{"compound": "NdGeTaO6", "space_group": "P312", "method": "DFT (r2SCAN)", "volumetric mass density [g cm⁻³]": 7.06}
{"compound": "BaNbO3", "space_group": "P23", "method": "DFT (r2SCAN)", "volumetric mass density [g cm⁻³]": 6.05, "energy above the convex hull of competing phases [meV per atom]": 191, "energy of cohesion [eV atom⁻¹]": 6.32, "DOS at the Fermi level [per eV per atom]": 0.20}
{"compound": "Li2HgSiO4", "space_group": "Pc", "method": "DFT (r2SCAN)", "volumetric mass density [g cm⁻³]": 5.57, "energy above the convex hull of competing phases [meV per atom]": 36, "energy of cohesion [eV atom⁻¹]": 4.57}
{"compound": "ScMn2Fe4Sn6", "space_group": "Cmmm", "method": "DFT (r2SCAN)", "volumetric mass density [g cm⁻³]": 7.94, "energy above the convex hull of competing phases [meV per atom]": 12, "energy of cohesion [eV atom⁻¹]": 3.86, "DOS at the Fermi level [per eV per atom]": 0.40}